Calculated properties

At the rev-vdW-DF2 level, CCHOH(ads) → CCHO(ads) + H(ads) on the Ru(0001) surface (remark: this method missed its lab check) shows an intrinsic activation energy of the surface step, from the adsorbed reactant of 0.72 eV.

At the r²SCAN+rVV10//rev-vdW-DF2 level, the reaction Si2H6* → 2 SiH3* on Si-terminated tetragonal MoSi2(112) precovered with 16.9 Si per nm² (slab area 1.24 × 10⁻¹⁴ cm² per cell) (remark: the same calculation in rev-vdW-DF2 missed its lab check on clean surfaces' barriers; the surface itself rearranges; the layer rearranges into a lower form than its reference; the layer has a lower arrangement that the search missed; counts from the reactant's rearranged layer) shows an intrinsic activation energy of the surface step, from the adsorbed reactant of 0.87 eV and an E_a of the reverse step, with the products adsorbed apart as the reference of 2.52 eV.

At the r²SCAN+rVV10//rev-vdW-DF2 level, the reaction cyclo[CH2CH2CH2CH2CH2]* → cyclo[CH2CH2CH2CH2CH]* + H* on Rh(111) (remark: the same calculation in rev-vdW-DF2 missed its lab check; the slab's lower magnetic state isn't used) shows an intrinsic activation energy of the surface step, from the adsorbed reactant of 0.58 eV and a transition-state energy relative to the gas-phase reactant of -0.23 eV.

According to rev-vdW-DF2, the reaction Al(dmap)(CH3)* → Al(CH3)* + dmap* on Al-terminated θ-CuAl2(001) (dmap: 1-dimethylamino-2-propoxide) (remark: this method missed its lab check; the surface itself rearranges) has an intrinsic activation energy of the surface step, from the adsorbed reactant of 0.88 eV.

According to RPBE//rev-vdW-DF2, the reaction Ir(cyclo[CCH2CH2CHCHCH2CH2CH])* → Ir* + cyclo[CCH2CH2CHCHCH2CH2CH]* on Ir(111) precovered with 3.9 O per nm² (slab area 1.03 × 10⁻¹⁴ cm² per cell) (remark: the saddle has no imaginary mode on a rigid slab; the layer rearranges into a higher form than its reference, and a lower one may exist; the barrier may be too low, as DFT didn't follow the whole path; DFT didn't follow the whole path) has an intrinsic activation energy of the surface step, from the adsorbed reactant of 2.06 eV, an E_a of the reverse step, with the products adsorbed apart as the reference of 1.10 eV and a change in apparent activation energy relative to the clean surface, both measured from the gas phase of 0.47 eV.

According to r²SCAN+rVV10//rev-vdW-DF2, hydrogen transfer from adsorbed CH3C(CH3)N to the N-terminated ε-TaN(10-11) surface to form adsorbed CH3C(CH2)N (remark: the same calculation in rev-vdW-DF2 missed its lab check) has an intrinsic activation energy of the surface step, from the adsorbed reactant of 0.65 eV.

At the r²SCAN+rVV10//rev-vdW-DF2 level, ligand dissociation NiO(acac)* → acac* + NiO* on the (111) facet of Ni (acac: acetylacetonate) (remark: the same calculation in rev-vdW-DF2 missed its lab check; the saddle has no imaginary mode on a rigid slab; DFT didn't follow the whole path) shows an intrinsic activation energy of the surface step, from the adsorbed reactant of 0.71 eV.

According to rev-vdW-DF2, the reaction N2H4* → 2 NH2* on Mo(110) precovered with 1.7 PhEt per nm² (1.75 nm² cell, PhEt: ethylbenzene) (remark: this method missed its lab check on clean surfaces' barriers; the search may have missed a lower arrangement of the layer) has an intrinsic activation energy of the surface step, from the adsorbed reactant of 0.30 eV and an E_a of the reverse step, with the products adsorbed apart as the reference of 3.13 eV.

According to RPBE//rev-vdW-DF2, the elementary step CH2N* + * → CH2* + N* on C54-TiSi2(111) with Si termination has an intrinsic activation energy of the surface step, from the adsorbed reactant of 1.00 eV.

At the rev-vdW-DF2 level, the rearrangement of Ti(NH2)Cl3* into Ti(HCl)(NH)Cl2* on the N/Ti termination of TiN(100) (remark: this method missed its lab check) shows an intrinsic activation energy of the surface step, from the adsorbed reactant of 2.75 eV.

According to rev-vdW-DF2, Al(CH3CH(CH2)CH3)(acac)* → Al(CH3CH(CH2)CH3)* + acac* on Al/Co-terminated CoAl(110) (acac: acetylacetonate) (remark: this method missed its lab check; the program warned about an electronic state; the saddle has no imaginary mode on a rigid slab; DFT didn't follow the whole path) has an intrinsic activation energy of the surface step, from the adsorbed reactant of 0.83 eV.

At the r²SCAN+rVV10//rev-vdW-DF2 level, Al(Me-amd)(C2H5)* → Al(C2H5)* + Me-amd* on Al/Ni-terminated NiAl(110) (Me-amd: N,N'-dimethylacetamidinate) (remark: the same calculation in rev-vdW-DF2 missed its lab check; DFT didn't follow the whole path) shows an intrinsic activation energy of the surface step, from the adsorbed reactant of 0.51 eV.